Q: What does DFT-r2SCAN give for Nb₂B₃ [No. 63] (300 K) (remark: metallic, and in good metals electrons carry most of the heat; the lattice part leaves out scattering by electrons, so may be too high)?
A: The κe (Wiedemann–Franz, 300 K) is 62 W/(m·K), the phonon thermal conductivity (κph) is 69 W/(m·K), the lattice contribution to thermal conductivity in the isotopically pure limit is 71 W/(m·K), the phonon thermal conductivity for a grain size of 100 nm is 26 W/(m·K), the phonon thermal diffusivity is 25 mm²/s, the heat capacity at constant volume (Cv) is 2.80 MJ/(m³ K) and the specific-heat-weighted anharmonic phonon linewidth in percent of frequency is 0.40.

Q: What does DFT-r2SCAN give for Ta₂AlC MAX phase (300 K) (remark: metallic, and in good metals electrons carry most of the heat; the lattice part leaves out scattering by electrons, so may be too high)?
A: The κe (Wiedemann–Franz, 300 K) is 55 W/(m·K), the κph ∥ a is 49 W/(m·K), the lattice contribution to the b-axis thermal conductivity is 49 W/(m·K) and the c-axis lattice thermal conductivity is 22 W/(m·K).
In experiments on it, the thermal conductivity is 28.4 W/(m K) (298 K).

Task: estimate the DFT-r2SCAN result for Ru5Si3 [Pbam] (at 300 K) (remark: metallic, and in good metals electrons carry most of the heat; the lattice part leaves out scattering by electrons, so may be too high).
Answer: κe (Wiedemann–Franz, 300 K) 9.7 W/(m·K), phonon thermal conductivity (κph) 3.7 W/(m·K), lattice contribution to thermal conductivity in the isotopically pure limit 3.8 W/(m·K), phonon thermal conductivity for a grain size of 100 nm 2.7 W/(m·K), phonon thermal diffusivity 1.3 mm²/s, heat capacity at constant volume (Cv) 2.89 MJ/(m³ K) and specific-heat-weighted anharmonic phonon linewidth in percent of frequency 3.0

Q: What does DFT-r2SCAN give for AlB2-type TaB2 [P6/mmm] (at 300 K) (remark: metallic, and in good metals electrons carry most of the heat; the lattice part leaves out scattering by electrons, so may be too high)?
A: The κe (Wiedemann–Franz, 300 K) is 62 W/(m·K), the κph ∥ a is 56 W/(m·K), the lattice contribution to the b-axis thermal conductivity is 56 W/(m·K) and the c-axis lattice thermal conductivity is 39 W/(m·K).
Measurements on it find a thermal conductivity of 10.9 W/(m K) (AlB2 type) and a thermal conductivity of 11 W/(m K) (ceramic, 298 K, pressed and sintered, density 11.7 g/cm3).

Q: What does DFT-r2SCAN give for Ta₂Co [No. 140] (300 K) (remark: metallic, and in good metals electrons carry most of the heat; the lattice part leaves out scattering by electrons, so may be too high)?
A: The κe (Wiedemann–Franz, 300 K) is 15 W/(m·K), the κph ∥ a is 14 W/(m·K), the lattice contribution to the b-axis thermal conductivity is 14 W/(m·K) and the c-axis lattice thermal conductivity is 28 W/(m·K).

Task: estimate the DFT-r2SCAN result for MnCu₃ [No. 221] (300 K) (remark: metallic, and in good metals electrons carry most of the heat; the lattice part leaves out scattering by electrons, so may be too high).
Answer: carrier thermal conductivity LσT at room temperature calculated with PBEsol 49 W/(m·K), phonon thermal conductivity (κph) 6.5 W/(m·K), lattice contribution to thermal conductivity in the isotopically pure limit 6.6 W/(m·K), phonon thermal conductivity for a grain size of 100 nm 5.6 W/(m·K), phonon thermal diffusivity 2.1 mm²/s, heat capacity at constant volume (Cv) 3.16 MJ/(m³ K) and specific-heat-weighted anharmonic phonon linewidth in percent of frequency 1.9

Q: What does r2SCAN+rVV10 give for PtTe [No. 166] (300 K) (remark: metallic, and in good metals electrons carry most of the heat; the lattice part leaves out scattering by electrons, so may be too high)?
A: The electronic thermal conductivity at room temperature from the Wiedemann–Franz law (r2SCAN) is 55 W/(m·K), the phonon thermal conductivity (κph) is 9.1 W/(m·K), the lattice contribution to thermal conductivity in the isotopically pure limit is 9.2 W/(m·K), the phonon thermal conductivity for a grain size of 100 nm is 5.0 W/(m·K), the phonon thermal diffusivity is 5.2 mm²/s, the heat capacity at constant volume (Cv) is 1.75 MJ/(m³ K) and the specific-heat-weighted anharmonic phonon linewidth in percent of frequency is 0.57.

Task: estimate the DFT-r2SCAN result for ScGe₂ [No. 63] (300 K) (remark: metallic, and in good metals electrons carry most of the heat; the lattice part leaves out scattering by electrons, so may be too high).
Answer: κe (Wiedemann–Franz, 300 K) 38 W/(m·K), κph ∥ a 7.9 W/(m·K), lattice contribution to the b-axis thermal conductivity 3.8 W/(m·K) and c-axis lattice thermal conductivity 9.1 W/(m·K)